crystal & symmetry & functional & result & experiment \\
\hline
tetragonal ZnSr₂O₂Cl₂ & I4/mmm, #139 & HSE & theoretical least direct gap 5.09 eV & - \\
tetragonal KNaSiF₆ (sodium potassium fluorosilicate) & P4/nmm, #129 & HSE & theoretical least direct gap 9.47 eV & - \\
Tl2Si2S5 & I-4 & HSE & theoretical least direct gap 3.15 eV & - \\
tetragonal AlBe₂LiTe₄ & I4̄2m, #121 & HSE & theoretical least direct gap 2.85 eV & - \\
rock-salt sodium bromide & - & HSE & theoretical least direct gap 5.41 eV & band gap 7.5 eV (NaCl structure, approximate value) \\
orthorhombic LuLaS₃ & Cmcm, #63 & HSE & theoretical least direct gap 2.01 eV & - \\
Pb2MgF6 & P21/c & HSE & theoretical least direct gap 6.20 eV; density 7.10 g/cm³; energy above competing phases 16 meV/atom & - \\
GaCrO3 & Pnma & r2SCAN+U & theoretical least direct gap 2.51 eV & - \\
tetragonal BaWO₄ (barium tungsten oxide) & I4̄, #82 & PBE0 & theoretical least direct gap 7.49 eV; density 6.62 g/cm³; energy above competing phases 169 meV/atom & BaWO4 (tetragonal, I41/a): density 6.4 g/cm³ \\
Cs2PtC2 & P-3m1 & HSE & theoretical least direct gap 2.00 eV & - \\
RbLiPt & P4/nmm & HSE & theoretical least direct gap 1.24 eV & - \\
tetragonal AgRbO & I4/mmm, #139 & HSE & theoretical least direct gap 2.89 eV & - \\
monoclinic Mo₃K₂RbAs₃ & P2₁/m, #11 & HSE & theoretical least direct gap 0.27 eV & - \\
BAsO3 & P21/c & GGA-PBE & theoretical least direct gap 5.02 eV & - \\
hexagonal NbSn₂Na₃N₄ & P6₃/mmc, #194 & HSE & theoretical least direct gap 1.87 eV & - \\
orthorhombic ordered K₀.₅Na₀.₅BeN & Aea2, #41 & r²SCAN & theoretical least direct gap 1.09 eV & - \\
triclinic As₄S₄N₂H₆ & P1, #1 & r2SCAN+D4 & theoretical least direct gap 2.56 eV & - \\
monoclinic K2TeBr6 & P21/c & HSE & theoretical least direct gap 3.02 eV & - \\
triclinic TaAgCl₇ & P1̄, #2 & r2SCAN+rVV10 & theoretical least direct gap 0.75 eV & - \\
rock-salt thallium monochloride & Fm3̄m, #225 & r2SCAN+rVV10 & theoretical least direct gap 2.51 eV & TlCl (Pm-3m): smallest direct gap 3.42 eV \\
Ba2ScNbO6 & P-3m1 & HSE & theoretical least direct gap 4.15 eV & - \\
Na4Al3Si3O13 & C2 & r²SCAN & theoretical least direct gap 2.00 eV & - \\
ZnWO4 & P2/c & HSE & theoretical least direct gap 4.43 eV & - \\
monoclinic Hg₃Tl₂S₄ & C2/c, #15 & HSE & theoretical least direct gap 1.91 eV & - \\